Computed values

Compound  Space group  Method  Bulk modulus B_0 [GPa]
tetragonal ScOBr  No. 129  r²SCAN+D4  42
C-type Lu2Si2O7  -  r2SCAN meta-GGA  160